Task: estimate the DFT (r2SCAN) result for copper palladium fluoride (CuPd2F6) (P42/mnm).
Answer: electron density of states mass 3.6 m_e, effective density of conduction states at 300 K 1.7e+20 per cm³, distance to the next conduction band of its spin 0.61 eV, hole mass 3.7 m_e, hole density of states mass 7.9 m_e and effective density of valence states at 300 K 5.6e+20 per cm³